Compound; Space group; Functional; Electron effective mass [mₑ]
Tl2Cu2ThSe4; C2/m; r2SCAN+rVV10; 0.61
Fr2RbTaPo4; I-42m; r2SCAN+rVV10; 0.89
RbIn2TaBr8; P2/m; r2SCAN+rVV10; 1.50
Cu2TeI4; I4/m; r2SCAN+rVV10; 0.89
WOF3; C2/m; r2SCAN+U+rVV10; 0.55
Ta2VO6; C2/m; r2SCAN+U; 1.40
NiFeO3; R3; r2SCAN+U; 3.50
Na3BN2; P21/c; DFT (r2SCAN); 0.46
C26H32CaN2O14P2; P-1; r2SCAN+rVV10; 2.20
RbLuPo2; R-3m; r2SCAN+rVV10; 0.46
C32H36FeN4; P-1; r2SCAN+rVV10; 4.50
PuWO6; R-3; DFT (r2SCAN); 2.30
WO(AsO4); C2/c; r2SCAN+U; 1.00
KRhRuCl6; P312; r2SCAN+rVV10; 7.00
Ba5V5O14; C2; r2SCAN+U; 9.60
LiCrVO4; Imma; r2SCAN+U; 4.10
K3VO(CO3)(O2)2; Cm; DFT (r2SCAN); 15.00
K3Mn2Br5Cl2; I4/mmm; r2SCAN+U+rVV10; 0.48
CrVMo2O6; R3; r2SCAN+U; 22.00
Fe3NbV2(PO4)6; R3; r2SCAN+U; 9.20
selenium(IV) fluoride (SeF4); P212121; r2SCAN+rVV10; 3.00
ordered AgTe0.5S1.5; Cmc21; r2SCAN+rVV10; 1.20
stannic pyrophosphate (SnP2O7); P-1; DFT (r2SCAN); 0.69
LaAg2BiS4; P2/m; DFT (r2SCAN); 0.33
CoSeCl; P21/m; r2SCAN+rVV10; 0.81
KYTiO4; Pbcm; DFT (r2SCAN); 0.92
NpF4; C2/c; DFT (r2SCAN); 25.00
Pb2CdO2I2; C2/m; r2SCAN+rVV10; 0.47
CuPtWO6; Pc; DFT (r2SCAN); 3.40
CaSn2Te3; Immm; r2SCAN+rVV10; 0.14
BaPb2MnBr8; P2/m; r2SCAN+U+rVV10; 0.79
KRhO2; P63/mmc; DFT (r2SCAN); 1.60